{"formula": "silicon precursor trisilylamine on pristine GaN(10-10)", "case": "coverage 1.01 per nm², intact", "xc": "r2SCAN+rVV10", "remark": "at best metastable, as a reacted form is lower in r2SCAN+rVV10", "distortion energy of the surface on adsorption [eV]": 0.07, "deformation energy of the adsorbate [eV]": 0.16, "interaction energy of adsorbate and substrate frozen in their adsorbed geometries [eV]": -1.39, "dispersion component of the adsorption energy from the nonlocal correlation functional [eV]": -0.47}
{"formula": "AlN", "case": "(S_N–Ca_Al) defect complex, charge +1, spin 1/2, about Cs symmetry, nucleus: Ca with 4 N at 2.16 to 2.47 Å and 1 S at 2.47 Å, part of the defect, 2.18 Å from the atom with the most spin", "xc": "r2SCAN on HSE06 geometries", "remark": "the isotropic part lacks core polarization", "isotropic ⁴³Ca hyperfine coupling a [MHz]": -5.61, "anisotropic ⁴³Ca hyperfine constant b (A∥ = a + 2b) [MHz]": -9.86}
{"formula": "WC", "sg": "P-6m2", "case": "Be on C's site", "xc": "r²SCAN", "remark": "not checked against measurements", "Be impurity formation energy, referenced to bulk Be and diamond [eV]": 3.86}
{"formula": "Nb₂O₅ with an amorphous structure", "case": "reaction Nb-O + H2 → Nb-H + H-O of one molecule with one Nb-O bond, mean over 3 typical bonds", "xc": "r2SCAN on r2SCAN+rVV10 geometries", "remark": "the same calculation in r2SCAN+rVV10 missed its lab check on reaction energies; a learned potential made the glass; the search is unsure in glasses with a metal; reducing the cations instead may be far more favourable; at some sites the attacked bond doesn't fully break", "reaction energy relative to the gas-phase molecule and the pristine glass (negative = exothermic) [eV]": 1.23}
{"formula": "diffusion of the interstitial O along the coincidence interface of Si-terminated CoSi2(111) with bcc Ta(110)", "case": "matched at 5:8 surface cells, rotated by 24.7°, Ta strained by 0.5% and -1.5%", "xc": "RPBE", "remark": "the same calculation in r2SCAN missed its lab check; an idealized interface", "ΔE_m ([-101]) [eV]": 1.01, "ΔE_m ([1-21]) [eV]": 1.01, "migration barrier along the easiest direction, referenced to bulk [eV]": 0.13, "migration barrier in the easiest direction minus the bulk's, plus the segregation energy [eV]": -2.47}
{"formula": "SiHCl₃ adsorbed at the hydroxylated (111) facet of bixbyite-structured In₂O₃ bearing 3.4 bridging OH groups per nm²", "case": "coverage 0.56 per nm², intact", "xc": "r2SCAN+rVV10", "Q_Bader(adsorbate), net [e]": 0.04, "change in vacuum level on adsorption [eV]": 0.86}
{"formula": "NaCl", "sg": "Fm-3m", "case": "in tension along [100], other stresses relaxed", "xc": "r²SCAN", "remark": "past the first instability in r2SCAN", "minimum Na–Cl distance at maximum stress among atoms that are neighbors in the unstrained crystal [Å]": 2.75, "longest Na-Cl distance at maximum stress among pairs that are neighbours in the undeformed lattice [Å]": 3.25}
{"formula": "InP", "case": "Fe_In defect, charge -1, spin 2, about D2d symmetry, nucleus: In with 4 P at 2.56 Å, 8.34 Å from the atom with the most spin, mean of 4 alike", "xc": "r2SCAN on HSE06 geometries", "spin-up minus spin-down electron count in the atom's Voronoi cell [electrons]": 0.002}
{"formula": "amorphous InGaZnO₄ surface model (OH coverage = 6.9 nm⁻²)", "case": "band of the symmetric N-C stretch of CH2 bonded to C and N (mixed with the C-C stretch of CH3 bonded to C; rock of CH3 bonded to C; the higher in wavenumber of 2 such; one mode per cell) at the reacting site before the step O-H* + O-SiH2(NEt2)* → (O)2SiH2* + HNEt2 (earlier: SiH2(NEt2)2 binds at O-H and loses NEt2 as HNEt2), 1.2 nm² cell", "xc": "r2SCAN+rVV10", "remark": "such values missed their lab check in r2SCAN+rVV10; one small patch, and a learned potential made the glass", "harmonic frequency [cm⁻¹]": 1039}
{"formula": "elementary step CH₂CH* + O* → C₂H₂* + OH* on Ir(100)", "xc": "rev-vdW-DF2", "TS C···H distance (bond cleavage) [Å]": 1.31, "forming H-O bond distance at the TS [Å]": 1.32, "transition-state imaginary-mode wavenumber with immobile slab atoms, sign dropped [cm⁻¹]": 1185, "Bader charge on the adsorbate in the transition state (net) [e]": -0.75, "ΔZPE‡ (forward) [eV]": -0.04}
{"formula": "cubic rocksalt (B1) AlN with gallium and yttrium substituting 8.33% and 8.33% of the cations, respectively", "case": "stress-free, one quasi-random Al40Ga4Y4N48 cell", "xc": "r2SCAN+rVV10", "effective CN of N": 5.7, "mean bond length around N [Å]": 2.057}
{"formula": "α-PbO2-type TiO2 with 4 V for Ti and 1 Ti vacancy in 12 formula units", "case": "lowest arrangement found, stress-free, space group P1", "xc": "r2SCAN+rVV10", "remark": "not checked against measurements; the α-PbO2-type cell's phonons weren't tested", "mean bond distance around Ti [Å]": 1.935, "effective coordination number (ECN) of titanium": 5.5, "mean bond distance around V [Å]": 1.767, "effective coordination number (ECN) of vanadium": 4.1}
{"formula": "TiSi", "sg": "Pnma", "case": "Feᵢ defect", "xc": "RPBE on r2SCAN geometries", "remark": "not checked against measurements", "solution energy of Fe relative to bulk Fe [eV]": 2.05}
{"formula": "4H-SiC:Mn (P63mc, [Mn] = 3.0×10²¹ cm⁻³, 6.25% of Si sites)", "case": "periodic array of neutral dopants, site beside 4 C (quasi-cubic), at the undoped r2SCAN lattice, site symmetry 3m, no spin-orbit coupling", "xc": "LAK on r2SCAN geometries", "remark": "not checked against measurements; another form is close in energy, and other methods may prefer it; the conduction band edge is ill-defined", "shift on doping of the fourth-lowest level into which the conduction band edge splits (minority spin) [eV]": 1.083, "spectral weight of the fourth-lowest level into which the conduction band edge splits (minority spin) [%]": 8}
{"formula": "reaction of Ni(CH₂CHCH₂)₂ gas with 3 N₂H₄ gas to form solid nickel, 6 HCN(g) and 8 H₂(g)", "xc": "RPBE//rev-vdW-DF2", "remark": "this method missed its lab check, putting depositions too far uphill", "reaction energy from total electronic energies [eV]": 5.41, "thermodynamic driving force as ΔG of reaction at 200 °C, each gas at 1 bar [eV]": -3.10, "thermodynamic driving force as ΔG of reaction at 300 °C, each gas at 1 bar [eV]": -4.45, "thermodynamic driving force as ΔG of reaction at 400 °C, each gas at 1 bar [eV]": -5.82}
{"formula": "GaAs", "case": "(V_As–O_As) defect complex, net spin 0 μB at charge +2 and 1 μB at charge +1, in a metastable form at charge +2", "xc": "DD-r2SCAN", "remark": "one charge is never the lowest (negative U); such values missed their lab check", "E_em for electron capture at q = +2 (vertical, if radiative) [eV]": 0.53, "vertical hole photoionization energy of the defect in charge state +2 [eV]": 0.82}
{"formula": "pre-reactive complex in the gas-phase reaction of RhF₆ with (CH₃)₂NNH₂ forming Rh(CH₃N(CH₃)NH)F₅ and HF", "case": "quartet", "xc": "r2SCAN-D4//ωB97X-D3(BJ)", "remark": "not checked against measurements", "relative enthalpy ΔH at 298 K (isolated reactants taken as zero) [kJ mol⁻¹]": -271.0}
{"formula": "formation of [TiO(C₆H₅O)(OH)₃]²⁻ from [TiO(OH)₄]²⁻ and C₆H₆O in aqueous solution with release of H₂O", "case": "ligand, in any protonation state: phenolate", "xc": "ωB97M-V/C-PCM//B3LYP-D4 with no outer waters", "remark": "not checked against measurements, and ωB97M-V/SMD's mean absolute error on binding constants is 9.3 log units", "log10(K_eq) at T = 25 °C": 3.9}
{"formula": "TiBr4 adsorbed on Al-terminated γ-TiAl(110) precovered with 8.8 H per nm²", "case": "1.37 nm² cell", "xc": "rev-vdW-DF2", "adsorbate net charge from Bader charge analysis [e]": -1.58, "adsorption-induced work function shift Δφ [eV]": 0.77, "largest harmonic frequency of the adsorbed species [cm⁻¹]": 242}
{"formula": "amorphous InGaO_x (In/Ga = 2/1)", "case": "Ga atom (with a share of the trapped electrons; neighbours O at 1.83, 1.86 and 1.91 Å; nearest metal In at 2.64 Å; 3.37 Å from the defect) at interstitial H (charge -1; as a hydroxyl; nearest metals In at 2.6 Å, In at 2.8 Å, In at 2.8 Å, In at 2.8 Å and Ga at 2.8 Å)", "xc": "r²SCAN", "remark": "a learned potential made the glass; metals trap two of the electrons, and in HSE06 such forms are almost never as stable as charge +1; includes a lasting rearrangement of the glass", "s-electron gain inside the atomic sphere vs. the same atom with no defect": 0.07}
{"formula": "(101) surface of α-cristobalite SiO₂ with 4.9 Q³ silanols/nm²", "case": "band of the bend of OH bonded to Si (the highest in wavenumber of 3 such; one mode per cell) at the reacting site before the step Mg-O-H* + HfCl4 → Mg-O-HfCl3* + HCl (earlier: MgCp2 binds at O-H and loses Cp as CpH, then H2O replaces the grafted group's Cp with OH, releasing CpH), 1.6 nm² cell", "xc": "PBEsol", "remark": "not checked against measurements; other bonds also changed, which the equation doesn't show; rough, from few k-points", "per-cell infrared absorption intensity summed over x and y in the surface plane [km/mol]": 48}
{"formula": "amorphous Si3N4 with 4.3 NH2 and 4.3 NH per nm²", "case": "etch step (*N)2(*NH)SiF + HCl(g) → (*N)(*NH)SiClF + *NH (HCl breaking the Si-N back bond (to *N)), at the Si that starts bonded to F at 1.61, N at 1.70, N at 1.78 and N at 1.82 Å, whose 1.78 Å bond breaks, 1.16 nm² cell", "xc": "r2SCAN+rVV10", "remark": "its edge-sharing tetrahedra may be unusually reactive; one patch of a glass that a learned potential made; one site of one small amorphous model; the surface is metastable, as it has a lower form", "length of the newly formed Si–Cl bond in the product [Å]": 2.27, "length of the newly formed N–H bond in the product [Å]": 1.02}
{"formula": "homogeneous gas-phase protolytic reaction between In(CH₃)₃ and CH₃SH producing In(CH₃S)(CH₃)₂ and CH₄", "xc": "transition-state theory with Eckart tunneling on ωB97M-V//ωB97X-D3(BJ)", "remark": "this method missed its lab check on rates", "log10 of the fraction of collisions leading to reaction at 100 °C (high-pressure limit)": -11.3, "log10 of the fraction of collisions leading to reaction at 200 °C (high-pressure limit)": -10.1, "log10 of the fraction of collisions leading to reaction at 300 °C (high-pressure limit)": -9.3, "log10 of the fraction of collisions leading to reaction at 400 °C (high-pressure limit)": -8.7}
{"formula": "bimolecular gas-phase abstraction step CH₃ + Nb(CH₃)₃Cl₂ → CH₄ + Nb(CH₂)(CH₃)₂Cl₂", "xc": "ωB97X-D3(BJ)", "entropy change from separated reactants to the transition state on the doublet potential energy surface at 298 K and 1 bar [J/(mol K)]": -127.5, "ΔZPE‡ (doublet, relative to separated reactants) [kJ mol⁻¹]": -0.9}